Calculated properties

RbTlGa2F8 (#82); DFT-r2SCAN; distance to the next valence band: 1.71 eV